- monoclinic Mg1 Na2 S1 Se3 Sn1 [Cm]: PBEsol (remark: doubtful) average electronic part of the relative permittivity 4.668, static refractive index n(0) averaged over directions 2.161